Hg4Se3S in No. 215 by GGA-PBEsol => V/N 28.1 Å3/atom